Calculated properties

Calculations on Pd₆SnTe₂ [P6̄2m, No. 189] with DFT (PBEsol) yield a density of states within about 0.2 eV of the Fermi level of 0.431 states/eV per atom, a shear modulus (Hill average) of 27.68 GPa, a Young's modulus (Hill average) of 78.05 GPa, an elastic constant C11 of 211.8 GPa, an elastic constant C12 of 146.4 GPa and an elastic constant C13 of 121.9 GPa. Calculations on Y₂PtSi(001) surface [P2₁/m, No. 11] (t_film = 21.9 Å) with DFT (PBEsol) yield a density of states within about 0.2 eV of the Fermi level of 0.474 states/eV per atom. Calculations on LaSc₂Ni(110) surface [P4/mmm, No. 123] (t_film = 6.9 Å) with r2SCAN meta-GGA yield a density of states within about 0.2 eV of the Fermi level of 1.646 states/eV per atom. Calculations on a slab model of the (101̄0) surface of Ca₃RhIn₃Ge₂ (approximately 13 Å thick, indexed in the unit cell of the ordered structure) with optPBE-vdW yield a density of states within about 0.2 eV of the Fermi level of 0.664 states/eV per atom. With optPBE-vdW, we obtain for In₂Te(001) surface [C2/m, No. 12] (t_film = 6.2 Å) (remark: doubtful) a density of states within about 0.2 eV of the Fermi level of 0.368 states/eV per atom. Calculations on the (11-20) surface of V2CGe [R3m] (4.4 Å film) with r2SCAN meta-GGA yield a density of states within about 0.2 eV of the Fermi level of 0.595 states/eV per atom. With DFT (PBEsol), we obtain for Ba₃Ga₂Si₄(001) surface [C2/m, No. 12] (t_film = 8.8 Å) a density of states within about 0.2 eV of the Fermi level of 0.287 states/eV per atom. With HSE06 hybrid DFT, we obtain for the (100) surface of ScHfTi2Sb2 [I4mm] (3.9 Å film) a density of states within about 0.2 eV of the Fermi level of 0.769 states/eV per atom. Calculations on Au₃In₄Sn₂(100) surface [I4̄m2, No. 119] (t_film = 7.0 Å) with vdW-DF (remark: doubtful) yield a density of states within about 0.2 eV of the Fermi level of 0.502 states/eV per atom. Calculations on Mo₂RhNi [I4/mmm, No. 139] with r2SCAN+rVV10 yield a density of states within about 0.2 eV of the Fermi level of 0.891 states/eV per atom and a mean Fermi velocity of 3.663 10⁵ m/s. With DFT-LDA, we obtain for Ca₃PtAl₃Sn₂(101̄0) surface [P6̄2m, No. 189] (t_film = 12.5 Å) a density of states within about 0.2 eV of the Fermi level of 0.509 states/eV per atom. Calculations on rhombohedral Ni₃Se₂(0001) surface [R32, No. 155] (t_film = 14.2 Å) with HSE06 hybrid DFT yield a density of states within about 0.2 eV of the Fermi level of 0.434 states/eV per atom.